First-principles data

| Crystal | Method | Remark | Optical constant n at 633 nm |
|---|---|---|---|
| amorphous In43Ga40Zn17 oxide | r2SCAN with HSE06's shift | a learned potential made the glass | 2.023 |
| glassy SnO2–ZnO–In2O3–Ga2O3 (38.5 mol% SnO2, 37.3 mol% ZnO, 16.1 mol% In2O3, 8.1 mol% Ga2O3) | r2SCAN with HSE06's shift | a learned potential made the glass | 2.081 |
| glassy Si77N17O6 (at.%, ρ = 2.220 g/cm³) | r2SCAN with HSE06's shift | a learned potential made the glass; this method failed a lab check: refractive index | 3.577 |
| glassy H34Si66 (ρ = 2.218 g/cm³) | r2SCAN with HSE06's shift | a learned potential made the glass; this method failed a lab check: refractive index | 3.688 |
| glassy H23N10Si67 (ρ = 2.330 g/cm³) | r2SCAN with HSE06's shift | a learned potential made the glass; this method failed a lab check: refractive index | 3.693 |
| glassy H8Si92 (ρ = 2.391 g/cm³) | r2SCAN with HSE06's shift | a learned potential made the glass; this method failed a lab check: refractive index | 4.345 |
| amorphous In89Sn6Ga5 oxide | r2SCAN with HSE06's shift | a learned potential made the glass | 2.155 |
| glassy SnO2-ZnO-In2O3 (molar ratio 45.9:36.5:17.6) | r2SCAN with HSE06's shift | a learned potential made the glass | 2.113 |
| glassy Ga2O3–ZnO (53.8 mol% Ga2O3, 46.2 mol% ZnO) | r2SCAN with HSE06's shift | a learned potential made the glass | 1.916 |
| glassy Ga2O3–SiO2 (65.3 mol% Ga2O3, 34.7 mol% SiO2) | r2SCAN with HSE06's shift | a learned potential made the glass | 1.764 |
| glassy SnO2-ZnO-In2O3 (molar ratio 78.9:15.8:5.3) | r2SCAN with HSE06's shift | a learned potential made the glass | 2.095 |
| amorphous Sn52In48 oxide | r2SCAN with HSE06's shift | a learned potential made the glass | 2.105 |